First-principles data

1. tetragonal Ca$_{12}$Al$_{14}$O$_{33}$ (I$\bar{4}$): RPBE highest Γ phonon frequency (with NAC) 873 cm^-1
2. w-InN: HSE06+D3 a 3.510 Å, lattice parameter c 5.652 Å [experiment: a = 3.548, c = 5.703 Å]